Calculated properties

Al1 Ba1 Ge1 Zn2 (space group I4mm), (100)-oriented surface, 8.9 Å film by DFT (r2SCAN) -> D(E) averaged from about 0.2 eV below to about 0.2 eV above E<sub>F</sub> 0.439 states/eV per atom